Simulation summary

Compound  Space group  Theory  Remark  Highest zone-center phonon [cm-1]
YRh2Ga2  P4/nmm  DFT-PBEsol  without LO-TO splitting  272
Fe7Ni2  P-3m1  PET-OMat-S (machine-learned potential)  without LO-TO splitting  266
Cs2PdS2  Immm  SevenNet-0 (machine-learned potential)  without LO-TO splitting  282
CoPSe  P2_1/c  DFT-PBEsol  without LO-TO splitting  430
Li2Ba2ZrS5  C2/m  DFT-PBEsol  without LO-TO splitting  458
Ba3Mg2Zn  P4/mmm  MACE-MPA-0 (machine-learned potential)  without LO-TO splitting  146
InGaS2  Cm  PET-OMat-S+D3(BJ) (machine-learned potential)  doubtful: it relaxed to a cell whose proportions differ from the given one's by over 8%; without LO-TO splitting  321
Mg3IrCu2  P-3m1  DFT-PBEsol  without LO-TO splitting  320
Hf2NbVN4  Cm  SevenNet-l3i5 (machine-learned potential)  without LO-TO splitting  570
CoSn8  P-62m  DFT-PBEsol  without LO-TO splitting  187
GaBiTe2  R-3m  PET-MAD-S 1.6 (machine-learned potential)  without LO-TO splitting  116
BaSn2O3  C2/c  DFT-PBEsol  without LO-TO splitting  597
Y2PtSi  Amm2  PET-OMAD-S (machine-learned potential)  without LO-TO splitting  297
Pt3AgGa2  P4/mmm  PET-MAD-S 1.6 (machine-learned potential)  without LO-TO splitting  224
Mg4CuGa  C2/c  DFT-PBEsol  without LO-TO splitting  300
Sn3TeSe3  P2_1/m  DFT-PBEsol  without LO-TO splitting  194
Ta5Mo3  C2/m  EAM (force field)  without LO-TO splitting  220
CaCoNiGe2  I-4m2  PET-OMat-S (machine-learned potential)  without LO-TO splitting  262
ZrCuGa  Pnma  DFT-PBEsol  without LO-TO splitting  270
Ti4RuAlN2  P-6m2  DFT-PBEsol  without LO-TO splitting  598
In2PbF4  I4/mmm  rVV10  without LO-TO splitting  317
TaWMo2  P4/mmm  EAM (force field)  without LO-TO splitting  237
TaCu5  P4/mmm  PET-OMat-S (machine-learned potential)  without LO-TO splitting  236
TiTaNi2Si2  Amm2  DFT-PBEsol  without LO-TO splitting  418